Computed values

The reaction C2H6ClOSi* + H* → C2H7ClOSi at a full inhibitor layer of dichlorodimethylsilane (bound by SiMe2Cl2 + H* → SiC2H6Cl* + HCl; 3.3 per nm²) on non-crystalline HfO2 with 6.7 surface OH groups per square nanometer (1.19 nm² cell) was studied in rev-vdW-DF2//r2SCAN+rVV10 (remark: r2SCAN+rVV10 missed its lab check on layers' densities and losses; one patch of a glass that a learned potential made; the saddle may be that of another motion), where its activation energy equals 0.60 eV and its largest step barrier relative to a minimum on the path equals 0.75 eV. Within HSE06-D3(BJ)//r2SCAN+rVV10, the reaction Ge-H* + SnCl4 → Ge-SnCl3* + HCl on Ge(100)-(2×1), with one H on each dimer atom (1.28 nm² cell) (remark: r2SCAN+rVV10 missed its lab check on barriers; an approximate top, which may be no true saddle) is found to have an activation energy E_a referenced to the adsorbed state of 1.15 eV and an E_TS relative to the separated reactants of 0.51 eV. Within optB88-vdW//r2SCAN+rVV10, the reaction Si-H* + MoOCl4 → Si-(MoOCl4·H)* on NH2/H-terminated Si(100)-(2×1) (one of each per dimer, all NH2 on the same side of the dimer row) (1.18 nm² cell) (remark: r2SCAN+rVV10 missed its lab check on barriers; an electron probably moves on adsorption) is found to have an activation energy E_a referenced to the adsorbed state of 1.00 eV. The reaction Ru(C5H5)(CO)2* + H2 → RuH(CO)2* + CpH on β-Si3N4(0001) with 6.0 OH and 6.0 NH per nm², carrying the product of O-H* + RuCpEt(CO)2 → O-Ru(C5H5)(CO)2* + C2H6 (1.50 nm² cell) was studied in r2SCAN+rVV10 (remark: not checked against measurements; a lower path may exist; the slab has a lower form), where its activation energy E_a referenced to the adsorbed state equals 1.92 eV and its E_TS relative to the separated reactants equals 1.84 eV.